At the RPBE//rev-vdW-DF2 level, the reaction WF6(g) + 3/2 SiH2I2(g) → W(s) + 3/2 SiF4(g) + 3 HI(g) (remark: this method missed its lab check, putting depositions too far uphill) shows an electronic reaction energy ΔE_r of -2.63 eV, a Gibbs free energy change at 200 °C for gaseous reactants and products each at 1 bar of -3.85 eV, a Gibbs free energy change at 300 °C for gaseous reactants and products each at 1 bar of -4.08 eV and a Gibbs free energy change at 400 °C for gaseous reactants and products each at 1 bar of -4.31 eV. At the LDA level, TiO2 anatase ((100) film at -3% biaxial strain, space group Imma, the ideal anatase cell's axes) (remark: the same calculation in r2SCAN+rVV10 missed its lab check; its symmetry isn't settled; r2SCAN+rVV10 missed a lab check of how strain shifts anatase's soft mode) shows a soft-mode frequency along the a axis of 159 cm^-1, a soft-mode frequency along the b axis of 293 cm^-1, a soft-mode frequency along the c axis of 385 cm^-1, a relative weight of the soft mode in the phonon part of the permittivity (E ∥ a) of 0.90, a soft-mode fraction of the ionic dielectric constant along b of 0.54 and a soft-mode fraction of the ionic dielectric tensor component ε_ion,cc of 0.98. According to PW6B95-D3(BJ)//ωB97X-D3(BJ), the pre-abstraction complex for Zn(C2H5)2 + OH → Zn(C2H4)(C2H5) + H2O (gas phase) (spin-1/2 state) (remark: not checked against measurements) has a ΔH_298 with respect to the isolated reactants of -172.4 kJ/mol. According to PBEsol ΔSCF on r²SCAN geometries, a P_{C} center in 4H-SiC (4H polytype, charge +1, on the C site with 4 Si at 1.89 Å, atom: C with 4 Si at 1.86 to 1.90 Å, 3.2 Å from the defect) (remark: such values missed their lab check) has a carbon 1s core-electron binding energy minus its value at the same site in the defect-free lattice of 0.44 eV and a C 1s XPS chemical shift vs. the mean of all carbon sites in the defect-free crystal of 0.42 eV. At the PBE0-D3(BJ)//ωB97X-D3(BJ) level, the gas-phase dissociative ionization e⁻ + ReO3Br → ReO3 + Br⁺ + 2 e⁻ (remark: not checked against measurements) shows a thermochemical reaction threshold ΔE(0 K) of 15.40 eV. According to r²SCAN, β-Ga2O3 (C2/m) with Nb on 8.33% of the Ga sites (3.2×10²¹ cm⁻³) (periodic array of neutral dopants, site beside 6 O, at the undoped r2SCAN lattice, site symmetry m) (remark: not checked against measurements; dopant states pin the Fermi level, so the carrier count is an estimate) has a spin-orbit correction to the Fermi energy measured from the conduction band minimum of the undoped host with rigid bands at the same electron density of 0.000 eV. According to PBE0-D3(BJ), gaseous Al(CH3CH(CH2)CH3)F2 has an electric dipole moment of 2.67 D, a HOMO eigenvalue of -8.41 eV, a calculated ε_LUMO − ε_HOMO of 7.65 eV, a zero-point vibrational energy (ZPVE) of 332.2 kJ/mol and a S° at 298 K of 394 J/(mol K). At the HSE06 ΔSCF level, a Zn atom (bonded to 3 O at 1.87 to 1.98 Å; 3.3 Å into the amorphous InGa3Zn2O8 from the interface) in a stack of amorphous Al2O3/amorphous InGa3Zn2O8 heterostructure (remark: atoms' shifts narrowly missed their lab check; one small model of the interface) shows a core-level shift (CLS) of Zn 2p from its mean binding energy at interior sites of the amorphous InGa3Zn2O8 of 0.01 eV. According to GGA-PBEsol, the band of the torsion of CH3 bonded to N (mixed with the skeletal bend at Si bonded to two C, N and O; skeletal bend at Si bonded to four O; 2 modes per cell) at the reacting site after the step O-H* + SiMe3(NMe2) → O-SiMe2(NMe2)* + CH4 on a-SiO2 terminated by OH at an areal density of 4.1 nm⁻² (computational cell 1.5 nm² in area) (remark: such values missed their lab check in r2SCAN+rVV10; one small patch, and a learned potential made the glass; the product may have lower forms; less sure, as it couples to atoms that were held) has a harmonic band position averaged over modes with intensities as weights of 256 cm^-1. According to LAK on r²SCAN geometries, an O atom (neighbours Ga at 1.86 Å (which has 4 O), Ga at 1.93 Å (4 O), In at 2.15 Å (5 O); 2.95 Å from the defect) at an O vacancy holding one H (charge 0; as H on metal; the missing O was bonded to 1 In and 2 Ga; nearest metals In at 1.6 Å, Ga at 2.0 Å, Ga at 2.7 Å, Ga at 3.5 Å and In at 3.7 Å) in amorphous In-Ga-O with In:Ga = 1:1 (remark: a learned potential made the glass; this form is never the stable one in HSE06) has a local s spin magnetization inside the PAW sphere of 0.005 electrons and a p-electron spin moment of the atom within its PAW sphere of 0.059 electrons. At the r²SCAN + T-matrix and Boltzmann transport level, P on N's site in wurtzite GaN (P63mc) (neutral, 1e20 defects/cm³, averaged over directions) (remark: this method missed its lab check) shows a lattice thermal conductivity at 300 K with defect scattering from the mass difference only of 232 W/m·K and a κ_L (300 K, defect IFC perturbation only) of 171 W/m·K. At the HSE06 on r²SCAN geometries level, an In atom (neighbours O at 2.14, 2.16, 2.18, 2.22 and 2.31 Å; nearest metal Ga at 3.11 Å; 2.08 Å from the defect) at an O vacancy (charge +1; the missing O was bonded to 2 In and 1 Zn; nearest metals In at 2.1 Å, In at 2.1 Å, Zn at 2.7 Å, Zn at 3.6 Å and Zn at 3.7 Å) in amorphous InGaZnO4 of low density (5.53 g/cm³) (remark: not checked against measurements; a learned potential made the glass; it may ionize in a larger cell; this method's Ga and In couplings were 30 to 70% too small in two measured radicals; the isotropic part lacks core polarization; this form is never the stable one in HSE06) shows a ¹¹⁵In isotropic hyperfine coupling constant of 1607 MHz, a smallest-magnitude principal value of the ¹¹⁵In hyperfine tensor of 1566 MHz, an intermediate-magnitude principal value of the ¹¹⁵In hyperfine tensor of 1568 MHz and an A_max(¹¹⁵In) (hyperfine principal value of largest magnitude) of 1688 MHz. According to r²SCAN, the Σ31 (7-32)[11-2] symmetric tilt grain boundary in CsCl-type NiAl (remark: a lower structure may exist) has a min. Al-Al interatomic distance, d_min of 2.73 Å, a smallest distance between an aluminum atom and any nickel atom of 2.27 Å and a min. Ni-Ni interatomic distance, d_min of 2.37 Å. At the transition-state theory on r²SCAN+rVV10 level, the reaction HfCl4 → HfCl3* + Cl* at a full inhibitor layer of methanesulfonic acid (bound by MeSO3H → CH3SO3* + ½ H2; 5.7 per nm²), less one molecule per cell, on clean Ru(0001) (cell footprint 1.57 nm², gas pressure set to 10 Pa) (remark: not checked against measurements; a lower path may exist; a product has no bond to the surface, and might desorb; from a constrained structure, not a true saddle; includes a rearrangement of the surface; the inhibitors move aside, over an unknown barrier; the product can fall back, so it assumes a further step that takes 1 s; the top may be a constrained point on the way into the layer; with estimated vibrations) shows a base-10 logarithm of the per-site net rate in s⁻¹ at 150 °C, assuming no competing reactions of -3.0, a base-10 logarithm of the per-site net rate in s⁻¹ at 250 °C, assuming no competing reactions of -2.8 and a base-10 logarithm of the per-site net rate in s⁻¹ at 350 °C, assuming no competing reactions of -4.3. At the GGA-PBEsol level, Si substituting for Ni at the NiAl(110)/Ta-terminated WC-type TaN(0001) coincidence interface (one solute per 1.51 nm² of interface, lattice-matched at 13:20 surface cells with a 16.1° twist, mismatch strain of 1.5% and -0.6% taken up by TaN) (remark: not checked against measurements; an idealized interface, with no sites tried inside the TaN) shows an E_seg at the most stable segregation site, relative to a substitutional site in bulk NiAl (negative if bound) of -1.41 eV. At the r²SCAN level, an O atom (bonded to 4 In; 3.13 Å from the defect) at interstitial H (charge -1; as a hydroxyl; nearest metals Zn at 2.3 Å, In at 2.5 Å, In at 2.6 Å, In at 2.6 Å and In at 2.8 Å) in amorphous In-Ga-Zn oxide (In:Ga:Zn = 4:1:1) (remark: such values missed their lab check; a learned potential made the glass; it may ionize in a larger cell; metals trap two of the electrons, and in HSE06 such forms are almost never as stable as charge +1) shows an oxygen-17 quadrupolar coupling C_Q of -1.76 MHz and a η (EFG) of 0.69. At the HSE06-D3(BJ)//r²SCAN+rVV10 level, the reaction O-H* + O-Si(SiCl3)Cl2* → (O)2Si(SiCl3)Cl* + HCl (later ligand exchange; following O-H* + Si2Cl6 → O-Si(SiCl3)Cl2* + HCl; the grafted Si is bonded to one O and two OH of the surface; SiCl3 = trichlorosilyl) on hydroxylated (0001) surface of α-Al2O3 with a bridging OH density of 15.3 nm⁻² (slab model with a 1.37 nm² lateral cell) (remark: not checked against measurements; other bonds change too) shows an energy of reaction to the separated products of 0.99 eV. At the r²SCAN+rVV10 level, polar orthorhombic (Pca21) ZrO2 with Gd on 6.25% of the cation sites, Si on 3.12% of the cation sites and compensating vacancies on 1.56% of the O sites (stress-free, one quasi-random Zr29Gd2SiO63 cell, single domain, axis 1 the long one and 3 along the polarization as counted from fluorite) (remark: not checked against measurements) shows an elastic tensor component C44 of 69 GPa, an elastic tensor component C55 of 63 GPa and an elastic tensor component C66 of 100 GPa. According to ωB97M-V//ωB97X-D3(BJ), the unimolecular gas-phase decomposition of Fe(CO)4(PH3) to Fe(CO)3(PH3) + CO (remark: not checked against measurements; the double hybrid and the other functionals disagree; a ground state's spin is unsure) has a bond strength (BDE, 0 K) of 1.24 eV. At the HSE level, a Cu_{i} center in cubic GaSb (remark: a lower state may be missing; the guest may have taken a host atom's site; this method missed its lab check) shows a lowest stable charge state q of -1 e. At the rev-vdW-DF2 level, a substitutional Sn impurity at a lattice site 2.2 Å beneath the (111) surface of Rh (remark: this method missed its lab check on pure metals) shows an E_f(Sn_Rh) with μ_Sn from solid α-Sn and μ_Rh from solid Rh of -0.65 eV and an impurity segregation energy, E(this site) − E(same site type 4.3 Å deep) of -0.24 eV. According to r²SCAN+rVV10, SiH3(NMe2) adsorbed on bare Cu2O(111) (coverage 0.81 per nm², reacted: split into SiC2H8N (on Cu and O) and H (on Cu), 1 Si-H bond opened) (remark: not checked against measurements; other products may be lower) has a reactive adsorption energy from the gas (negative if exothermic) of -2.84 eV. According to ωB97M-V//ωB97X-D3(BJ), the gas-phase dissociative ionization e⁻ + AsOBr → AsO + Br⁺ + 2 e⁻ (remark: not checked against measurements) has a thermochemical reaction threshold ΔE(0 K) of 14.47 eV. According to GGA-PBEsol, selenium-substituted ZnO in the wurtzite structure at an anion-site concentration of 8.33% (no applied stress or strain, modeled with a Zn48O44Se4 cell) (remark: not checked against measurements) has a stiffened longitudinal acoustic velocity along c of 6.19 km s⁻¹. According to RPBE on r²SCAN+rVV10 geometries, one Pb atom on a suspended graphene membrane with two adjacent carbon atoms missing (remark: the same calculation in r2SCAN+rVV10 missed its lab check) has a binding strength at the deepest site, measured from the isolated atom (positive if bound) of 1.74 eV and an energy relative to an adatom on the pristine sheet at its deepest site of -1.76 eV. At the RPBE//rev-vdW-DF2 level, amidinate-to-amidine conversion on Co(0001) (iPr-amd* + H2O* → HiPr-amd* + OH*) (HiPr-amd: N,N'-diisopropylacetamidine, iPr-amd: N,N'-diisopropylacetamidinate) (remark: not checked against measurements) shows an energy of reaction with all species adsorbed separately of 0.16 eV. At the GGA-PBEsol level, the Σ5 (210) symmetric tilt grain boundary about the [001] axis in L12 Al3Sc, with Co substituting for Al (areal solute density 0.89 atoms/nm²) (remark: not checked against measurements) shows a segregation energy at the most favorable site relative to the corresponding bulk Al3Sc site, negative if segregating of -1.07 eV. According to r²SCAN+rVV10, an inhibitor layer of butanethiol (bound by BuSH → C4H9S* + ½ H2) on clean Cu(111) (surface cell area 1.48 nm², 0.7 molecules nm⁻²) has a fractional surface coverage by the molecules' van der Waals spheres of 0.21, a largest opening diameter of 8.6 Å and an average adsorbate height above the surface (to the top atom of each molecule) of 4.5 Å. According to r²SCAN with semicore states, an O atom (bonded to 3 In and 1 Zn at 2.05 to 2.26 Å) in amorphous mixed oxide of indium, gallium and zinc in the atomic proportions 4:2:3 (undefected host, quenched structure no. 1) (remark: such values missed their lab check; a learned potential made the glass) has an oxygen-17 quadrupolar coupling C_Q of -2.37 MHz. At the r²SCAN-D4//PBE0-D3(BJ) level, the gas-phase reaction ZrBr3 → ZrBr2 + Br (remark: not checked against measurements; a ground state's spin is unsure) shows a ΔH_298K of reaction of 445.7 kJ/mol. At the PBEsol at r²SCAN's lattice level, the (Ge_{Si}–C_{Si}) defect complex in beta-Si3N4 (C1-symmetric defect with net charge -1) (remark: the defect has a further local mode, which wasn't calculated) shows an average distance between the defect C atom and 3 neighboring N atoms of 1.432 Å. According to one-shot HSE06 on r²SCAN+rVV10 orbitals and geometries, a substrate-free HfO2 film 6 cation layers thick, cut parallel to the (001) plane of the monoclinic P21/c crystal (uncovered surfaces) (remark: not checked against measurements; the k-mesh can miss a band edge) has a VBM depth below the mean vacuum level of the two faces of 8.17 eV, a depth of the conduction band minimum below the vacuum level, averaged over both faces of 2.78 eV and a calculated E_gap (counting any surface states) of 5.39 eV.